Relaxed structures from a DFT study of these cases:
- H2 adsorbed on hydroxylated monoclinic ZrO2(-111), with 4.5 bridging OH per nm², carrying the product of O-H* + MoO2(acac)2 → O-MoO2(acac)* + Hacac
- the reaction MoO2(acac)* + H2 → MoHO(OH)(acac)* on hydroxylated monoclinic ZrO2(-111), with 4.5 bridging OH per nm², carrying the product of O-H* + MoO2(acac)2 → O-MoO2(acac)* + Hacac
- the reaction MoO2(acac)* + H2 → MoHO2* + Hacac on hydroxylated monoclinic ZrO2(-111), with 4.5 bridging OH per nm², carrying the product of O-H* + MoO2(acac)2 → O-MoO2(acac)* + Hacac
- the reaction MoO2(acac)* + H2 → (MoO2(acac)·H2)* (with its H-H bond parted) on hydroxylated monoclinic ZrO2(-111), with 4.5 bridging OH per nm², carrying the product of O-H* + MoO2(acac)2 → O-MoO2(acac)* + Hacac

They can include metastable forms and reference structures, such as a clean host or a free molecule. Learned potentials proposed many of the starting structures, and made any amorphous part.

A slab (C5H20MoO82Zr36), relaxed in r2SCAN+rVV10 with the first 45 atoms held:
144
Lattice="11.9703 0 0 -4.9808 11.1149 0 0 0 30" pbc="T T F"
H 0.136 2.003 6.001
H 6.455 5.707 6.001
H 0.808 9.414 6
H 7.439 2.71 6.131
H 1.79 6.416 6.131
H -3.862 10.115 6.135
O -0.314 2.757 6.399
O 6.005 6.461 6.4
O 0.357 10.167 6.4
O 7.946 3.331 6.665
O 2.297 7.037 6.664
O -3.355 10.739 6.665
O 10.665 0.424 7.316
O 5.014 4.129 7.315
O -0.636 7.834 7.316
O 4.15 0.677 7.63
O 8.146 0.699 7.563
Zr 9.684 2.355 7.648
O -1.501 4.382 7.631
O 2.496 4.404 7.561
Zr 4.033 6.059 7.648
O -3.154 8.109 7.562
O 4.819 8.087 7.63
Zr -1.617 9.764 7.648
Zr 3.741 2.632 8.046
Zr -1.91 6.337 8.046
Zr 4.411 10.042 8.046
Zr 6.226 0.108 8.101
Zr 0.575 3.813 8.1
Zr 6.894 7.518 8.101
O 1.75 2.014 8.175
O 8.07 5.719 8.178
O 2.42 9.424 8.178
Zr 0.501 0.4 8.405
Zr 6.821 4.106 8.405
Zr 1.17 7.811 8.405
O 5.89 2.14 8.743
O 0.24 5.845 8.743
O 6.559 9.55 8.743
O -0.659 2.231 9.026
O 5.661 5.936 9.027
O 0.01 9.641 9.027
O 8.57 3.07 9.241
O 2.919 6.775 9.241
O -2.731 10.48 9.24
O 3.797 3.005 9.982
O -1.86 6.705 9.988
O 4.469 10.428 9.991
O 6.692 0.194 10.322
O 1.023 3.9 10.308
O 7.352 7.596 10.328
O 0.239 0.316 10.544
O 6.571 4.017 10.547
O 0.912 7.726 10.544
Zr 5.559 2.027 10.839
Zr -0.091 5.738 10.841
Zr 6.221 9.447 10.867
O 4.25 0.468 11.026
O -1.409 4.17 11.049
O 4.918 7.87 11.027
Zr -0.271 2.335 11.168
Zr 6.039 6.038 11.173
Zr 0.391 9.749 11.165
Zr 8.625 3.551 11.28
Zr 2.969 7.258 11.258
Zr -2.683 10.966 11.253
O 4.086 5.435 11.392
O -1.566 9.135 11.403
O 9.745 1.734 11.452
Zr 8.454 0.139 11.599
Zr 2.774 3.87 11.571
Zr -2.881 7.57 11.583
O 1.792 1.875 11.861
O 8.099 5.559 11.914
O 2.456 9.285 11.89
O 7.297 1.987 12.118
O 1.643 5.696 12.1
O -3.998 9.411 12.108
O 4.565 2.944 12.418
O -1.106 6.612 12.433
O 5.213 10.29 12.46
O -0.19 2.833 13.185
O 6.076 6.477 13.211
O 0.422 10.181 13.183
O 3.317 7.323 13.385
O -2.318 11.074 13.392
O 8.939 3.645 13.512
O 8.135 0.05 13.719
O 2.456 3.752 13.665
O -3.22 7.468 13.679
Zr 1.533 1.775 14.019
Zr 2.173 9.178 14.019
Zr 7.824 5.477 14.063
O 0.247 0.176 14.254
Zr 7.656 2.031 14.29
Zr 2.14 5.792 14.319
O 0.937 7.601 14.321
Zr -3.556 9.499 14.314
Zr 4.56 3.248 14.37
Zr -1.071 7.009 14.366
O 6.594 3.843 14.473
Zr 5.276 10.625 14.485
O 5.719 1.431 14.586
Zr -1.21 3.7 14.768
O 0.178 5.246 14.771
O 4.178 5.215 14.797
Zr 4.957 7.222 14.805
O -1.487 8.941 14.812
O 6.497 8.885 14.817
Zr -0.697 10.954 14.769
O 9.792 1.646 14.904
O 3.307 1.764 15.141
O -2.339 5.516 15.11
O 3.977 9.097 15.054
O 0.508 2.644 15.666
O 6.702 6.298 15.772
O 1.085 10.063 15.752
O 2.997 6.818 16.043
O -2.695 10.555 16.039
H 1.612 10.749 16.189
H 7.203 6.883 16.347
H 1.827 0.211 16.389
H 2.548 7.582 16.423
O 7.776 1.591 16.467
H 0.449 2.388 16.595
O 10.032 3.279 16.742
O 5.184 11.054 16.655
Mo 9.5 1.571 16.936
H 5.289 8.569 17.441
H 5.214 7.876 17.712
O -0.6 1.625 18.13
H -3.485 10.938 18.673
O 8.824 1.182 18.822
C -0.298 0.853 19.084
H 1.727 1.521 19.089
C 1.158 0.626 19.338
C 9.35 0.474 19.766
C 10.705 0.225 19.892
H 2.683 10.396 20.229
H 1.358 0.323 20.364
H 6.061 10.719 20.71
C 3.385 11.05 20.752
H 7.783 0.76 21.165
H 3.866 10.499 21.557

A slab (C5H18MoO82Zr36), relaxed in r2SCAN+rVV10 with the first 45 atoms held:
142
Lattice="11.9703 0 0 -4.9808 11.1149 0 0 0 30" pbc="T T F"
H 0.136 2.003 6.001
H 6.455 5.707 6.001
H 0.808 9.414 6
H 7.439 2.71 6.131
H 1.79 6.416 6.131
H -3.862 10.115 6.135
O -0.314 2.757 6.399
O 6.005 6.461 6.4
O 0.357 10.167 6.4
O 7.946 3.331 6.665
O 2.297 7.037 6.664
O -3.355 10.739 6.665
O 10.665 0.424 7.316
O 5.014 4.129 7.315
O -0.636 7.834 7.316
O 4.15 0.677 7.63
O 8.146 0.699 7.563
Zr 9.684 2.355 7.648
O -1.501 4.382 7.631
O 2.496 4.404 7.561
Zr 4.033 6.059 7.648
O -3.154 8.109 7.562
O 4.819 8.087 7.63
Zr -1.617 9.764 7.648
Zr 3.741 2.632 8.046
Zr -1.91 6.337 8.046
Zr 4.411 10.042 8.046
Zr 6.226 0.108 8.101
Zr 0.575 3.813 8.1
Zr 6.894 7.518 8.101
O 1.75 2.014 8.175
O 8.07 5.719 8.178
O 2.42 9.424 8.178
Zr 0.501 0.4 8.405
Zr 6.821 4.106 8.405
Zr 1.17 7.811 8.405
O 5.89 2.14 8.743
O 0.24 5.845 8.743
O 6.559 9.55 8.743
O -0.659 2.231 9.026
O 5.661 5.936 9.027
O 0.01 9.641 9.027
O 8.57 3.07 9.241
O 2.919 6.775 9.241
O -2.731 10.48 9.24
O 3.796 3.005 9.983
O -1.861 6.705 9.988
O 4.47 10.427 9.992
O 6.692 0.194 10.322
O 1.023 3.9 10.308
O 7.351 7.596 10.328
O 0.239 0.316 10.544
O 6.572 4.017 10.546
O 0.911 7.726 10.544
Zr 5.559 2.027 10.839
Zr -0.092 5.738 10.841
Zr 6.22 9.447 10.869
O 4.25 0.468 11.027
O -1.409 4.17 11.049
O 4.918 7.87 11.028
Zr -0.271 2.335 11.168
Zr 6.039 6.037 11.171
Zr 0.391 9.749 11.166
Zr 8.625 3.551 11.28
Zr 2.968 7.258 11.257
Zr -2.683 10.966 11.253
O 4.085 5.435 11.391
O -1.567 9.135 11.402
O 9.745 1.733 11.451
Zr 8.454 0.138 11.601
Zr 2.773 3.87 11.572
Zr -2.882 7.57 11.585
O 1.791 1.874 11.861
O 8.099 5.558 11.914
O 2.456 9.285 11.89
O 7.297 1.986 12.12
O 1.643 5.696 12.101
O -3.999 9.412 12.108
O 4.566 2.947 12.418
O -1.106 6.613 12.433
O 5.215 10.291 12.467
O -0.191 2.83 13.183
O 6.077 6.475 13.206
O 0.423 10.179 13.182
O 3.315 7.325 13.383
O -2.322 11.075 13.392
O 8.937 3.645 13.509
O 8.135 0.048 13.719
O 2.454 3.75 13.666
O -3.224 7.467 13.68
Zr 1.532 1.773 14.022
Zr 2.172 9.179 14.021
Zr 7.822 5.477 14.064
O 0.244 0.176 14.268
Zr 7.657 2.028 14.288
Zr 2.141 5.791 14.32
O 0.939 7.598 14.327
Zr -3.558 9.499 14.318
Zr 4.561 3.246 14.37
Zr -1.07 7.009 14.366
O 6.597 3.842 14.488
Zr 5.272 10.628 14.494
O 5.719 1.43 14.578
Zr -1.213 3.699 14.764
O 0.179 5.243 14.771
O 4.179 5.215 14.788
Zr 4.956 7.223 14.793
O -1.483 8.94 14.797
O 6.494 8.885 14.821
Zr -0.698 10.954 14.77
O 9.788 1.647 14.908
O 3.309 1.764 15.141
O -2.34 5.518 15.108
O 3.976 9.096 15.061
O 0.509 2.649 15.67
O 1.082 10.064 15.749
O 6.694 6.309 15.778
O 3.013 6.819 16.044
O -2.684 10.542 16.034
H 1.611 10.745 16.191
H 7.203 6.915 16.325
H 1.824 0.165 16.436
H 2.567 7.585 16.424
O 7.764 1.538 16.465
H 0.414 2.314 16.571
O 10.012 3.29 16.728
O 5.157 11.073 16.674
Mo 9.478 1.58 16.95
O -0.604 1.655 18.125
O 8.784 1.565 18.867
H 1.532 2.789 19.138
C -0.352 1.832 19.346
H 1.621 1.059 19.43
C 1.093 1.972 19.714
C 9.271 1.734 20.05
C 10.616 1.885 20.334
H 1.236 2.156 20.777
H 7.535 2.562 20.937
H 7.679 0.823 21.108
C 8.245 1.756 21.135
H 10.912 2.029 21.363
H 8.686 1.889 22.12

A slab (C5H20MoO82Zr36), relaxed in r2SCAN+rVV10 with the first 45 atoms held:
144
Lattice="11.9703 0 0 -4.9808 11.1149 0 0 0 30" pbc="T T F"
H 0.136 2.003 6.001
H 6.455 5.707 6.001
H 0.808 9.414 6
H 7.439 2.71 6.131
H 1.79 6.416 6.131
H -3.862 10.115 6.135
O -0.314 2.757 6.399
O 6.005 6.461 6.4
O 0.357 10.167 6.4
O 7.946 3.331 6.665
O 2.297 7.037 6.664
O -3.355 10.739 6.665
O 10.665 0.424 7.316
O 5.014 4.129 7.315
O -0.636 7.834 7.316
O 4.15 0.677 7.63
O 8.146 0.699 7.563
Zr 9.684 2.355 7.648
O -1.501 4.382 7.631
O 2.496 4.404 7.561
Zr 4.033 6.059 7.648
O -3.154 8.109 7.562
O 4.819 8.087 7.63
Zr -1.617 9.764 7.648
Zr 3.741 2.632 8.046
Zr -1.91 6.337 8.046
Zr 4.411 10.042 8.046
Zr 6.226 0.108 8.101
Zr 0.575 3.813 8.1
Zr 6.894 7.518 8.101
O 1.75 2.014 8.175
O 8.07 5.719 8.178
O 2.42 9.424 8.178
Zr 0.501 0.4 8.405
Zr 6.821 4.106 8.405
Zr 1.17 7.811 8.405
O 5.89 2.14 8.743
O 0.24 5.845 8.743
O 6.559 9.55 8.743
O -0.659 2.231 9.026
O 5.661 5.936 9.027
O 0.01 9.641 9.027
O 8.57 3.07 9.241
O 2.919 6.775 9.241
O -2.731 10.48 9.24
O 3.796 3.005 9.982
O -1.86 6.705 9.988
O 4.469 10.429 9.991
O 6.692 0.193 10.322
O 1.023 3.9 10.309
O 7.352 7.596 10.328
O 0.239 0.316 10.545
O 6.572 4.017 10.546
O 0.912 7.726 10.544
Zr 5.56 2.027 10.839
Zr -0.091 5.738 10.842
Zr 6.22 9.447 10.868
O 4.25 0.467 11.027
O -1.409 4.17 11.049
O 4.918 7.87 11.027
Zr -0.271 2.335 11.168
Zr 6.039 6.037 11.17
Zr 0.391 9.749 11.165
Zr 8.625 3.551 11.28
Zr 2.969 7.259 11.257
Zr -2.683 10.965 11.253
O 4.085 5.435 11.392
O -1.567 9.135 11.402
O 9.746 1.734 11.452
Zr 8.454 0.139 11.601
Zr 2.774 3.87 11.571
Zr -2.881 7.57 11.584
O 1.792 1.874 11.861
O 8.1 5.558 11.913
O 2.455 9.286 11.891
O 7.298 1.986 12.118
O 1.643 5.697 12.101
O -3.998 9.411 12.108
O 4.564 2.944 12.417
O -1.105 6.613 12.435
O 5.212 10.289 12.463
O -0.19 2.832 13.185
O 6.078 6.478 13.206
O 0.421 10.178 13.184
O 3.315 7.326 13.382
O -2.32 11.073 13.392
O 8.938 3.648 13.511
O 8.135 0.05 13.722
O 2.454 3.751 13.665
O -3.22 7.468 13.679
Zr 1.533 1.774 14.019
Zr 2.173 9.179 14.021
Zr 7.824 5.478 14.062
O 0.245 0.175 14.257
Zr 7.656 2.032 14.291
Zr 2.141 5.792 14.319
O 0.938 7.601 14.329
Zr -3.558 9.499 14.317
Zr 4.56 3.247 14.369
Zr -1.071 7.009 14.368
O 6.594 3.844 14.472
Zr 5.274 10.626 14.491
O 5.719 1.431 14.583
Zr -1.21 3.699 14.768
O 0.179 5.246 14.772
O 4.178 5.215 14.785
Zr 4.958 7.224 14.793
O -1.487 8.941 14.812
O 6.494 8.886 14.816
Zr -0.697 10.953 14.769
O 9.791 1.65 14.904
O 3.307 1.764 15.14
O -2.342 5.517 15.114
O 3.976 9.095 15.06
O 0.509 2.644 15.666
O 6.689 6.304 15.769
O 1.084 10.065 15.752
O 3.014 6.82 16.044
O -2.695 10.554 16.039
H 1.61 10.749 16.191
H 1.824 0.208 16.392
H 7.203 6.847 16.374
H 2.565 7.584 16.423
O 7.775 1.602 16.466
H 0.45 2.388 16.595
O 10.04 3.284 16.742
O 5.175 11.062 16.659
Mo 9.497 1.577 16.94
H 8.39 4.863 17.998
O -0.606 1.626 18.138
H 7.756 5.08 18.324
H -3.492 10.985 18.691
O 8.81 1.222 18.827
C -0.316 0.877 19.114
H 1.705 1.553 19.168
C 1.137 0.647 19.379
C 9.325 0.54 19.795
C 10.677 0.283 19.936
H 2.638 10.505 20.29
H 1.326 0.311 20.397
C 8.332 0.045 20.795
H 6.023 10.801 20.775
H 7.764 0.892 21.185
H 3.823 10.624 21.616

A slab (C5H18MoO82Zr36), relaxed in r2SCAN+rVV10 with the first 45 atoms held:
142
Lattice="11.9703 0 0 -4.9808 11.1149 0 0 0 30" pbc="T T F"
H 0.136 2.003 6.001
H 6.455 5.707 6.001
H 0.808 9.414 6
H 7.439 2.71 6.131
H 1.79 6.416 6.131
H -3.862 10.115 6.135
O -0.314 2.757 6.399
O 6.005 6.461 6.4
O 0.357 10.167 6.4
O 7.946 3.331 6.665
O 2.297 7.037 6.664
O -3.355 10.739 6.665
O 10.665 0.424 7.316
O 5.014 4.129 7.315
O -0.636 7.834 7.316
O 4.15 0.677 7.63
O 8.146 0.699 7.563
Zr 9.684 2.355 7.648
O -1.501 4.382 7.631
O 2.496 4.404 7.561
Zr 4.033 6.059 7.648
O -3.154 8.109 7.562
O 4.819 8.087 7.63
Zr -1.617 9.764 7.648
Zr 3.741 2.632 8.046
Zr -1.91 6.337 8.046
Zr 4.411 10.042 8.046
Zr 6.226 0.108 8.101
Zr 0.575 3.813 8.1
Zr 6.894 7.518 8.101
O 1.75 2.014 8.175
O 8.07 5.719 8.178
O 2.42 9.424 8.178
Zr 0.501 0.4 8.405
Zr 6.821 4.106 8.405
Zr 1.17 7.811 8.405
O 5.89 2.14 8.743
O 0.24 5.845 8.743
O 6.559 9.55 8.743
O -0.659 2.231 9.026
O 5.661 5.936 9.027
O 0.01 9.641 9.027
O 8.57 3.07 9.241
O 2.919 6.775 9.241
O -2.731 10.48 9.24
O 3.797 3.005 9.982
O -1.86 6.705 9.988
O 4.469 10.428 9.992
O 6.692 0.194 10.323
O 1.023 3.9 10.309
O 7.352 7.596 10.328
O 0.239 0.316 10.545
O 6.572 4.017 10.546
O 0.912 7.727 10.544
Zr 5.56 2.027 10.839
Zr -0.092 5.738 10.841
Zr 6.22 9.447 10.868
O 4.25 0.468 11.027
O -1.409 4.17 11.05
O 4.918 7.87 11.027
Zr -0.271 2.335 11.168
Zr 6.039 6.037 11.17
Zr 0.391 9.749 11.166
Zr 8.625 3.551 11.28
Zr 2.968 7.259 11.257
Zr -2.683 10.966 11.253
O 4.086 5.435 11.392
O -1.567 9.135 11.402
O 9.745 1.733 11.452
Zr 8.454 0.139 11.601
Zr 2.774 3.87 11.571
Zr -2.881 7.57 11.584
O 1.792 1.875 11.861
O 8.1 5.558 11.914
O 2.455 9.285 11.891
O 7.297 1.987 12.119
O 1.643 5.697 12.101
O -3.998 9.411 12.109
O 4.565 2.945 12.418
O -1.105 6.614 12.434
O 5.213 10.288 12.465
O -0.19 2.832 13.184
O 6.079 6.478 13.205
O 0.422 10.178 13.184
O 3.315 7.325 13.382
O -2.319 11.074 13.392
O 8.937 3.646 13.511
O 8.135 0.049 13.722
O 2.455 3.751 13.665
O -3.222 7.468 13.68
Zr 1.532 1.775 14.019
Zr 2.173 9.179 14.021
Zr 7.823 5.477 14.063
O 0.246 0.175 14.259
Zr 7.657 2.031 14.29
Zr 2.14 5.792 14.32
O 0.938 7.601 14.328
Zr -3.557 9.5 14.316
Zr 4.56 3.247 14.37
Zr -1.071 7.01 14.367
O 6.595 3.845 14.478
Zr 5.275 10.626 14.492
O 5.719 1.431 14.583
Zr -1.21 3.699 14.767
O 0.179 5.245 14.77
O 4.179 5.216 14.787
Zr 4.957 7.222 14.791
O -1.487 8.941 14.811
O 6.497 8.884 14.821
Zr -0.697 10.954 14.769
O 9.791 1.648 14.903
O 3.307 1.764 15.141
O -2.34 5.517 15.11
O 3.977 9.094 15.059
O 0.508 2.646 15.666
O 6.694 6.308 15.776
O 1.084 10.065 15.752
O 3.013 6.82 16.044
O -2.692 10.554 16.04
H 1.611 10.75 16.19
H 7.205 6.906 16.33
H 1.828 0.209 16.393
H 2.563 7.585 16.421
O 7.774 1.592 16.468
H 0.442 2.38 16.592
O 10.032 3.283 16.738
O 5.177 11.063 16.661
Mo 9.496 1.577 16.94
O -0.589 1.633 18.12
H -3.479 10.971 18.704
O 8.833 1.231 18.836
C -0.289 0.899 19.102
H 1.739 1.56 19.089
C 1.168 0.671 19.357
C 9.359 0.565 19.809
C 10.713 0.316 19.942
H 2.694 10.512 20.339
H 1.37 0.386 20.387
C 8.377 0.079 20.824
H 6.068 10.847 20.787
H 7.794 0.926 21.191
H 3.879 10.689 21.657

A slab (H12MoO80Zr36), relaxed in r2SCAN+rVV10 with the first 45 atoms held:
129
Lattice="11.9703 0 0 -4.9808 11.1149 0 0 0 30" pbc="T T F"
H 0.136 2.003 6.001
H 6.455 5.707 6.001
H 0.808 9.414 6
H 7.439 2.71 6.131
H 1.79 6.416 6.131
H -3.862 10.115 6.135
O -0.314 2.757 6.399
O 6.005 6.461 6.4
O 0.357 10.167 6.4
O 7.946 3.331 6.665
O 2.297 7.037 6.664
O -3.355 10.739 6.665
O 10.665 0.424 7.316
O 5.014 4.129 7.315
O -0.636 7.834 7.316
O 4.15 0.677 7.63
O 8.146 0.699 7.563
Zr 9.684 2.355 7.648
O -1.501 4.382 7.631
O 2.496 4.404 7.561
Zr 4.033 6.059 7.648
O -3.154 8.109 7.562
O 4.819 8.087 7.63
Zr -1.617 9.764 7.648
Zr 3.741 2.632 8.046
Zr -1.91 6.337 8.046
Zr 4.411 10.042 8.046
Zr 6.226 0.108 8.101
Zr 0.575 3.813 8.1
Zr 6.894 7.518 8.101
O 1.75 2.014 8.175
O 8.07 5.719 8.178
O 2.42 9.424 8.178
Zr 0.501 0.4 8.405
Zr 6.821 4.106 8.405
Zr 1.17 7.811 8.405
O 5.89 2.14 8.743
O 0.24 5.845 8.743
O 6.559 9.55 8.743
O -0.659 2.231 9.026
O 5.661 5.936 9.027
O 0.01 9.641 9.027
O 8.57 3.07 9.241
O 2.919 6.775 9.241
O -2.731 10.48 9.24
O 3.796 3.007 9.982
O -1.86 6.704 9.993
O 4.474 10.423 9.993
O 6.69 0.194 10.319
O 1.025 3.904 10.311
O 7.353 7.599 10.328
O 0.237 0.312 10.545
O 6.57 4.02 10.545
O 0.909 7.722 10.543
Zr 5.554 2.027 10.835
Zr -0.091 5.739 10.845
Zr 6.224 9.445 10.871
O 4.25 0.466 11.026
O -1.408 4.169 11.037
O 4.919 7.874 11.026
Zr -0.275 2.334 11.163
Zr 6.039 6.042 11.173
Zr 0.39 9.746 11.168
Zr 8.626 3.559 11.275
Zr 2.969 7.262 11.257
Zr -2.682 10.958 11.252
O 9.743 1.733 11.446
O 4.085 5.439 11.396
O -1.567 9.128 11.399
Zr 8.449 0.135 11.589
Zr 2.775 3.874 11.572
Zr -2.879 7.563 11.594
O 1.792 1.874 11.853
O 8.093 5.566 11.909
O 2.453 9.282 11.881
O 7.297 1.988 12.106
O 1.647 5.702 12.108
O -3.996 9.402 12.112
O 4.567 2.949 12.417
O -1.107 6.596 12.451
O 5.213 10.294 12.476
O -0.195 2.843 13.181
O 6.077 6.487 13.211
O 0.421 10.167 13.184
O 3.325 7.352 13.389
O -2.308 11.067 13.383
O 8.93 3.664 13.481
O 8.107 0.035 13.693
O 2.452 3.749 13.665
O -3.222 7.452 13.697
Zr 1.552 1.764 14
Zr 2.175 9.179 14.024
Zr 7.822 5.478 14.065
O 0.241 0.186 14.213
Zr 7.66 2.026 14.244
Zr 2.141 5.795 14.319
O 0.934 7.584 14.314
Zr -3.566 9.496 14.321
Zr 4.566 3.251 14.371
Zr -1.068 6.983 14.389
O 6.601 3.84 14.489
Zr 5.264 10.684 14.478
O 5.713 1.426 14.577
O 9.737 1.664 14.823
Zr -1.222 3.639 14.765
O 0.195 5.21 14.828
O 4.176 5.225 14.777
Zr 4.96 7.253 14.799
O -1.483 8.922 14.8
O 6.487 8.914 14.832
Zr -0.7 10.946 14.771
O 3.304 1.775 15.14
O -2.336 5.461 15.125
O 3.98 9.149 15.09
O 0.496 2.556 15.672
O 1.075 10.048 15.746
O 6.69 6.316 15.77
O 3.025 6.841 16.035
O -2.696 10.553 16.006
H 1.599 10.72 16.204
H 1.812 0.17 16.42
H 0.91 2.95 16.443
H 7.19 6.864 16.382
H 2.579 7.593 16.442
O 7.746 1.523 16.466
O 10.31 0.14 16.8
O 10.144 3.165 16.884
Mo 9.39 1.588 17.096
H 9.137 1.53 18.809

A slab (C5H20MoO82Zr36), relaxed in r2SCAN+rVV10 with the first 45 atoms held:
144
Lattice="11.9703 0 0 -4.9808 11.1149 0 0 0 30" pbc="T T F"
H 0.136 2.003 6.001
H 6.455 5.707 6.001
H 0.808 9.414 6
H 7.439 2.71 6.131
H 1.79 6.416 6.131
H -3.862 10.115 6.135
O -0.314 2.757 6.399
O 6.005 6.461 6.4
O 0.357 10.167 6.4
O 7.946 3.331 6.665
O 2.297 7.037 6.664
O -3.355 10.739 6.665
O 10.665 0.424 7.316
O 5.014 4.129 7.315
O -0.636 7.834 7.316
O 4.15 0.677 7.63
O 8.146 0.699 7.563
Zr 9.684 2.355 7.648
O -1.501 4.382 7.631
O 2.496 4.404 7.561
Zr 4.033 6.059 7.648
O -3.154 8.109 7.562
O 4.819 8.087 7.63
Zr -1.617 9.764 7.648
Zr 3.741 2.632 8.046
Zr -1.91 6.337 8.046
Zr 4.411 10.042 8.046
Zr 6.226 0.108 8.101
Zr 0.575 3.813 8.1
Zr 6.894 7.518 8.101
O 1.75 2.014 8.175
O 8.07 5.719 8.178
O 2.42 9.424 8.178
Zr 0.501 0.4 8.405
Zr 6.821 4.106 8.405
Zr 1.17 7.811 8.405
O 5.89 2.14 8.743
O 0.24 5.845 8.743
O 6.559 9.55 8.743
O -0.659 2.231 9.026
O 5.661 5.936 9.027
O 0.01 9.641 9.027
O 8.57 3.07 9.241
O 2.919 6.775 9.241
O -2.731 10.48 9.24
O 3.797 3.005 9.982
O -1.86 6.706 9.988
O 4.469 10.428 9.991
O 6.692 0.194 10.322
O 1.023 3.9 10.308
O 7.352 7.596 10.328
O 0.239 0.316 10.544
O 6.571 4.017 10.547
O 0.912 7.726 10.544
Zr 5.559 2.027 10.839
Zr -0.091 5.738 10.841
Zr 6.221 9.447 10.867
O 4.25 0.468 11.026
O -1.409 4.17 11.049
O 4.918 7.87 11.027
Zr -0.271 2.335 11.168
Zr 6.038 6.038 11.173
Zr 0.391 9.749 11.165
Zr 8.625 3.551 11.28
Zr 2.969 7.258 11.258
Zr -2.683 10.966 11.253
O 4.086 5.435 11.392
O -1.566 9.135 11.403
O 9.745 1.734 11.452
Zr 8.454 0.139 11.599
Zr 2.774 3.87 11.571
Zr -2.881 7.57 11.583
O 1.792 1.875 11.861
O 8.099 5.559 11.914
O 2.456 9.285 11.89
O 7.297 1.987 12.118
O 1.643 5.696 12.1
O -3.998 9.411 12.108
O 4.565 2.944 12.418
O -1.106 6.613 12.433
O 5.213 10.29 12.46
O -0.19 2.834 13.185
O 6.076 6.478 13.211
O 0.422 10.181 13.183
O 3.317 7.323 13.385
O -2.318 11.074 13.392
O 8.939 3.645 13.511
O 8.135 0.05 13.719
O 2.456 3.752 13.665
O -3.22 7.468 13.679
Zr 1.533 1.775 14.019
Zr 2.173 9.178 14.019
Zr 7.824 5.477 14.063
O 0.247 0.176 14.253
Zr 7.656 2.031 14.289
Zr 2.14 5.792 14.319
O 0.937 7.601 14.321
Zr -3.557 9.499 14.314
Zr 4.561 3.248 14.37
Zr -1.071 7.01 14.367
O 6.594 3.843 14.473
Zr 5.276 10.625 14.485
O 5.719 1.431 14.586
Zr -1.21 3.7 14.768
O 0.178 5.246 14.772
O 4.178 5.215 14.797
Zr 4.957 7.222 14.806
O -1.487 8.941 14.812
O 6.497 8.886 14.817
Zr -0.697 10.954 14.769
O 9.792 1.647 14.903
O 3.307 1.764 15.141
O -2.339 5.516 15.11
O 3.977 9.097 15.054
O 0.507 2.643 15.666
O 6.702 6.298 15.772
O 1.085 10.063 15.752
O 2.997 6.819 16.043
O -2.696 10.555 16.038
H 1.612 10.749 16.189
H 7.203 6.883 16.347
H 1.825 0.212 16.388
H 2.548 7.582 16.423
O 7.777 1.591 16.466
H 0.45 2.39 16.596
O 10.033 3.279 16.742
O 5.185 11.055 16.655
Mo 9.5 1.571 16.936
H 5.289 8.57 17.441
H 5.215 7.878 17.714
O -0.603 1.626 18.134
H -3.481 10.956 18.665
O 8.82 1.18 18.821
C -0.303 0.852 19.088
H 1.718 1.531 19.116
C 1.153 0.628 19.345
C 9.344 0.471 19.765
C 10.699 0.222 19.893
H 2.675 10.397 20.228
H 1.349 0.306 20.365
H 6.053 10.716 20.711
C 3.378 11.049 20.751
H 7.778 0.761 21.163
H 3.857 10.498 21.556
